Calculated properties

r2SCAN predicts that Fe2PtAu (space group No. 47) has an elastic constant (C44) of 80.8 GPa, an elastic constant (C55) of 37.2 GPa and an elastic constant (C66) of 94.3 GPa.